DFT results

compound & system & functional & remark & isotropic C$\bar{1}$3 HFC of the atom with the most spin, q = 0 [MHz] \\
\hline
C dangling bond (backed by three Si, a C adatom over a second-layer C) near the interface of SiO2 on the polar faces of 4H-SiC & 0.4 Å into a-SiO$_{2}$ from interface 1, SiO$_{2}$/4H-SiC(0001) (Si face) & HSE06 & one site in one model; this method missed its lab check & 221.0 \\